First-principles data

| formula | symmetry | system | theory | result |
|---|---|---|---|---|
| lead sulphide (PbS) | - | sheet | DFT-PBEsol | avg. NN distance rNN 2.772 angstrom; thickness d from the bottommost to the topmost atom 2.422 angstrom; average distance from S to its 4 nearest neighbors 2.772 angstrom |
| tetragonal VTaC2 | P4/mmm | (110) surface plane, 4.3 Å film | DFT-PBEsol | avg. NN distance rNN 2.056 angstrom; slab thickness between the outermost nuclei 2.181 angstrom; minimum interatomic distance 2.009 angstrom |